| Compound | Space group | System | Theory | Remark | Theoretical VBM–CBM gap [eV] |
|---|---|---|---|---|---|
| hexagonal molybdenum dinitride | P6_3/mmc | +1.6% axial strain in the [1-100] direction | GLLB-SC | - | 1.53 |
| monoclinic ordered Sc0.5Al0.5N | C2/m | +2% axial strain in the [100] direction | TM | - | 0.73 |
| orthorhombic Al3Cu2Mn | Cmmm | - | HSE06 | doubtful: it relaxed to a cell whose proportions differ from the given one's by over 8% | 0.00 |
| hexagonal InCu3Ag2 | P-62m | - | HISS | - | 0.00 |